Simulation summary

[RS-DDH] cubic GaN: calculated lowest direct band-gap energy E_dir = 3.071 eV [measured: band gap = 3.3 eV (zincblende, 0 K)]
[BEEF-vdW] HfMoS₃Te (P3m1, no. 156): V/N = 22.8 Å^3/atom
[SCAN+rVV10] Nb₂S (P4/nmm, no. 129), +3% strain along [110], no Poisson relaxation: DOS within ~0.2 eV of E_F = 0.623 states/eV per atom, E_strain = 13.73 meV per atom, tension-positive uniaxial stress = 8.700 GPa
[SevenNet-0 (machine-learned potential)] Ga4Al3PAs6 (R3m), -3% uniaxial strain along [0001]: lowest zone-center optical phonon frequency (negative if imaginary) = 33.83 cm⁻¹
[r²SCAN+D3(BJ)] Ru₄Zr₃Ge (Im3̄m, no. 229): ΔH_f = -0.69 eV per atom
[HSE06] Zn₃Sc₂Os (P4/mmm, no. 123): lowest zone-center optical phonon frequency (negative if imaginary) = 71.05 cm⁻¹
[r²SCAN] C15 NbCo₂, uniaxially strained by +3% along [111]: lattice parameter along the a axis = 6.709 Å, density ρ = 9.283 g/cm3, average nearest-neighbour interatomic distance = 2.489 Å, shortest center-to-vertex distance in the Nb coordination polyhedron = 2.753 Å, longest Nb bond length in the first coordination shell = 2.933 Å, average transverse strain = -0.753 % [measured: unstrained NbCo2 (C15 Cu2Mg type, Fd-3m): a = 6.758 Å]
[r²SCAN] Sc3Al2AgSe8 (R3m): V/N = 23.9 Å^3/atom
[PBEsol] Mg₃PbSe₄ (I4̄2m, no. 121): lowest zone-center optical phonon frequency (negative if imaginary) = 48.35 cm⁻¹, direction-averaged optical dielectric constant = 5.816, static refractive index n(0) averaged over directions = 2.412, optical anisotropy Δn (n_e − n_o) = -0.064
[optB88-vdW] GeSe₂ (I4̄2d, no. 122), in the unit cell of GeS₂: calculated E_g = 0.58 eV [measured: unstrained GeSe2 (amorphous): optical gap = 2.2 eV (optical absorption)]
[Stillinger-Weber (force field)] Cd₃Hg₂Te₅ (R3m, no. 160): elastic stiffness c44 = 15.81 GPa, ν_VRH = 0.318, polycrystalline longitudinal sound velocity = 3.125 km/s, isotropic aggregate V_S = 1.613 km/s, Debye temperature Θ_D from the average sound velocity = 166.2 K
[HISS+SOC] Sr₂Se₃ (I4₁md, no. 109): V/N = 28.3 Å^3/atom